3C-silicon carbide [F-43m], Si monovacancy, 3C polytype, charge -1, spin 3/2, about Td symmetry, nucleus: C with 3 Si at 1.83 Å, with the most spin, mean of 4 alike by PBEsol on HSE06 geometries -> ¹³C Fermi contact term a 37.6 MHz, ¹³C anisotropic hyperfine parameter b (A∥ = a + 2b) 15.5 MHz, ∫(ρ↑ − ρ↓) dV over the atom's Voronoi cell 0.549 electrons